{"formula": "K₆TaAs₄", "sg": "#186", "xc": "r2SCAN+rVV10", "DOS at E_F [per eV per atom]": 0.86}
{"formula": "Ta4AlSiC2", "sg": "P-6m2", "xc": "r2SCAN meta-GGA", "main component V_zz of the EFG tensor at Al [×10²¹ V/m²]": -4.03, "η of the EFG at Al": 0.00, "absolute value of eQV_zz/h at the aluminum nucleus [MHz]": 14.3, "highest-frequency Al NQR line [MHz]": 4.28, "main component V_zz of the EFG tensor at Si [×10²¹ V/m²]": -4.86, "η of the EFG at Si": 0.00}
{"formula": "KPrSiS₄", "sg": "#4", "xc": "r2SCAN+rVV10", "B/G": 1.70, "longitudinal sound velocity v_L [km/s]": 3.87, "shear wave velocity [km/s]": 2.22, "mean sound speed [km/s]": 2.47, "characteristic Debye temperature Θ [K]": 251, "minimum phonon thermal conductivity [W/(m·K)]": 0.54}
{"formula": "AgIrO₃", "sg": "#2", "xc": "r2SCAN meta-GGA", "ρλ product along the least favorable axis [×10⁻¹⁶ Ω m²]": 352}
{"formula": "YFeAl₂", "sg": "#63", "xc": "r2SCAN meta-GGA", "4d-projected local density of states at the Fermi level per eV per yttrium atom": 0.50, "3d-projected local density of states at the Fermi level per eV per iron atom": 0.97, "3p-projected local density of states at the Fermi level per eV per aluminum atom": 0.27}
{"formula": "C₁₀H₁₂Br₄O", "sg": "#4", "xc": "r2SCAN+rVV10 shifted to the HSE06 gap", "n_b(589 nm)": 1.72, "RI at 589 nm (vibration direction 21° from a)": 1.78, "refractive index n for 589 nm light polarised at 22° to the c axis": 1.87}
{"formula": "La₂TiS₅", "sg": "#62", "xc": "HSE06 hybrid DFT", "computed direct gap E_g^dir [eV]": 1.64, "computed band gap including spin-orbit coupling [eV]": 1.63}
{"formula": "K₂NaBrF₂", "sg": "#123", "xc": "r2SCAN meta-GGA", "ΔE_hull [meV/atom]": 33, "cohesive energy [eV/atom]": 3.57, "volumetric mass density [g/cm³]": 2.86}
{"formula": "LaAu₁₁Sn", "sg": "#12", "xc": "r2SCAN meta-GGA", "absorption cross section per unit volume of a small sphere in water from 400 to 700 nm [μm²/μm³]": 22, "absorption cross section per unit volume of a small sphere in water from 700 to 1350 nm [μm²/μm³]": 3.5}
{"formula": "CuInSiS₄", "sg": "#82", "xc": "HSE06 hybrid DFT", "computed VBM–CBM gap [eV]": 2.7}
{"formula": "Sc4HfZr3N8", "sg": "R-3m", "xc": "r2SCAN meta-GGA", "Bader volume averaged over Sc sites [Å^3]": 8.9, "Bader volume averaged over Hf sites [Å^3]": 10.9, "Bader volume averaged over Zr sites [Å^3]": 11.1, "Bader volume averaged over N sites [Å^3]": 13.3}
{"formula": "pyrostilpnite (Ag₃SbS₃)", "xc": "r2SCAN meta-GGA", "CBM effective mass [m_0]": 0.61}
{"formula": "Cu₂Mn₂O₇", "sg": "#43", "xc": "r2SCAN+U", "on-site magnetic moment m_Cu [μ_B]": -0.62, "on-site magnetic moment m_Mn [μ_B]": 1.59}
{"formula": "C₁₆H₂₈Co₂N₂O₂₂P₄", "sg": "#2", "xc": "r2SCAN+rVV10", "B/G": 2.23, "longitudinal sound velocity v_L [km/s]": 4.59, "shear wave velocity [km/s]": 2.43, "mean sound speed [km/s]": 2.72, "characteristic Debye temperature Θ [K]": 388, "minimum phonon thermal conductivity [W/(m·K)]": 1.2}
{"formula": "Sc₇Zr", "sg": "#25", "xc": "r2SCAN meta-GGA", "V/N [Å^3/atom]": 25}
{"formula": "CeMn₂Ge₄O₁₂", "sg": "#125", "xc": "r2SCAN+U shifted to the HSE06 gap", "ordinary refractive index at 589 nm": 1.69, "real part of the refractive index for E ∥ c at 589 nm": 1.64}
{"formula": "C₁₄H₁₀N₄S₂", "sg": "#14", "xc": "r2SCAN+rVV10 shifted to the HSE06 gap", "E_onset (direct absorption, α = 1/μm) [eV]": 2.89, "computed excess of the optical onset over the energy gap [eV]": 0.04, "E_onset (direct absorption, α = 10/μm) [eV]": 2.91, "α_direct at λ = 589 nm [per μm]": 0.00, "theoretical maximum power conversion efficiency of a 0.5 μm thick solar cell from direct absorption [%]": 5.0}
{"formula": "MnCo₂Pt₈", "sg": "#12", "xc": "r2SCAN meta-GGA", "G [GPa]": 82.4, "E-modulus [GPa]": 220, "Poisson's ratio σ": 0.34, "volumetric mass density [g/cm³]": 17.9, "bulk modulus (K) [GPa]": 225, "universal elastic anisotropy index": 0.76}
{"formula": "KCd₂AcF₈", "sg": "#119", "xc": "r2SCAN meta-GGA", "V/N [Å^3/atom]": 15}
{"formula": "Tb₂Cu₂In", "sg": "#127", "xc": "r2SCAN meta-GGA", "absolute value of eQV_zz/h at the indium nucleus [MHz]": 185, "highest-frequency In NQR line [MHz]": 30.8}
{"formula": "Hf4AuInN2", "sg": "P-6m2", "xc": "r2SCAN meta-GGA", "absolute value of eQV_zz/h at the nitrogen nucleus [MHz]": 0.271, "highest-frequency N NQR line [MHz]": 0.203}
{"formula": "FrNiP₃O₉", "sg": "#155", "xc": "r2SCAN+U", "CBM effective mass [m_0]": 28.00}
{"formula": "ZrTi₂", "sg": "#63", "xc": "r2SCAN meta-GGA", "450 nm reflectance [%]": 58, "550 nm reflectance [%]": 59, "633 nm reflectance [%]": 59, "650 nm reflectance [%]": 59}
{"formula": "PbHg₂TeO₆", "sg": "#148", "xc": "r2SCAN meta-GGA", "in-plane electron effective mass m*_ab [m_0]": 0.39, "electron effective mass along the c axis [m_0]": 0.88}